First-principles data

1. MnTe (space group P63/mmc), at 2 GPa: vdW-DF net magnetic moment 0.0 μB per atom
2. cubic Hf3TiN4 (space group Pm-3m, No. 221): r²SCAN density of states within about 0.2 eV of the Fermi level 0.377 states/eV per atom